DFT results

## Mn3 P2 Ti1 (P21/m)
r2SCAN results
remark: the magnetic order is undecided
maximum on-site magnetic moment: 3.39 μ_B
saturation magnetisation μ_0M_s: 0.00 T
modulus of the electron spin polarization P(E_F): 0.0 %
magnetic energy difference ΔE = E_other − E_FM (lowest-energy other order): -5 meV per magnetic atom

## Mn3 O4 Sr1 (Pm-3n)
r²SCAN+U results
maximum on-site magnetic moment: 3.98 μ_B
saturation magnetisation μ_0M_s: 0.00 T
magnetic energy difference ΔE = E_other − E_FM (lowest-energy other order): -106 meV per magnetic atom

## Na2CuAuBr6 (Cm)
r²SCAN+rVV10 results
remark: the magnetic order is undecided
maximum on-site magnetic moment: 0.26 μ_B
saturation magnetisation μ_0M_s: 0.00 T
magnetic energy difference ΔE = E_other − E_FM (lowest-energy other order): 6 meV per magnetic atom

## Cr2 Mo1 O8 V1 (Immm)
r²SCAN+U results
remark: the magnetic order is undecided
maximum on-site magnetic moment: 2.37 μ_B
saturation magnetisation μ_0M_s: 0.67 T
magnetic energy difference ΔE = E_other − E_FM (lowest-energy other order): 0.5 meV per magnetic atom

## cubic potassium hexachlororhenate
PBE results
maximum on-site magnetic moment: 1.76 μ_B
saturation magnetisation μ_0M_s: 0.00 T
magnetic energy difference ΔE = E_other − E_FM (lowest-energy other order): -17 meV per magnetic atom
lab value: ordered moment = 2.6 μB (for Re, 4.2 K)

## NaFe2F6 (C2)
r²SCAN+U results
remark: the magnetic order is undecided
maximum on-site magnetic moment: 4.09 μ_B
saturation magnetisation μ_0M_s: 0.46 T
magnetic energy difference ΔE = E_other − E_FM (lowest-energy other order): -14 meV per magnetic atom

## Li2 O3 Re1 (C2/m)
r2SCAN results
maximum on-site magnetic moment: 0.72 μ_B
saturation magnetisation μ_0M_s: 0.00 T
magnetic energy difference ΔE = E_other − E_FM (lowest-energy other order): -132 meV per magnetic atom

## Ca4MnO5 (P21/m)
r²SCAN+U results
maximum on-site magnetic moment: 4.32 μ_B
saturation magnetisation μ_0M_s: 0.00 T
magnetic energy difference ΔE = E_other − E_FM (lowest-energy other order): -5 meV per magnetic atom

## Co2 Ge2 Mn1 Sc1 (Pmn21)
r2SCAN results
maximum on-site magnetic moment: 3.86 μ_B
saturation magnetisation μ_0M_s: 0.00 T
modulus of the electron spin polarization P(E_F): 0.0 %
magnetic energy difference ΔE = E_other − E_FM (lowest-energy other order): -9 meV per magnetic atom

## Cr1 K1 P2 S7 (C2)
r2SCAN results
maximum on-site magnetic moment: 2.72 μ_B
saturation magnetisation μ_0M_s: 0.00 T
magnetic energy difference ΔE = E_other − E_FM (lowest-energy other order): -6 meV per magnetic atom

## Br3 I3 Mo1 Rb3 (P63)
r²SCAN+rVV10 results
maximum on-site magnetic moment: 2.19 μ_B
saturation magnetisation μ_0M_s: 0.00 T
magnetic energy difference ΔE = E_other − E_FM (lowest-energy other order): -2 meV per magnetic atom

## Cs2MgMnF6 (R-3m)
r²SCAN+U results
remark: the magnetic order is undecided
maximum on-site magnetic moment: 4.26 μ_B
saturation magnetisation μ_0M_s: 0.00 T
magnetic energy difference ΔE = E_other − E_FM (lowest-energy other order): 0.0 meV per magnetic atom

## La1 Mn1 Pt1 (Pnma)
r2SCAN results
maximum on-site magnetic moment: 4.13 μ_B
saturation magnetisation μ_0M_s: 0.00 T
modulus of the electron spin polarization P(E_F): 0.0 %
magnetic energy difference ΔE = E_other − E_FM (lowest-energy other order): -11 meV per magnetic atom

## CrF3 (chromium(III) fluoride) (Imma)
r²SCAN+U results
maximum on-site magnetic moment: 2.39 μ_B
saturation magnetisation μ_0M_s: 0.00 T
magnetic energy difference ΔE = E_other − E_FM (lowest-energy other order): -22 meV per magnetic atom
lab value: CrF3 (R-3c): ordered moment = 3 μB (for Cr, 4.2 K)

## Cd2 O4 V1 (P42/ncm)
r²SCAN+U results
maximum on-site magnetic moment: 0.78 μ_B
saturation magnetisation μ_0M_s: 0.00 T
magnetic energy difference ΔE = E_other − E_FM (lowest-energy other order): -34 meV per magnetic atom

## F6 Fe1 Mn1 (I4/mmm)
r²SCAN+U results
maximum on-site magnetic moment: 4.03 μ_B
saturation magnetisation μ_0M_s: 0.00 T
magnetic energy difference ΔE = E_other − E_FM (lowest-energy other order): -52 meV per magnetic atom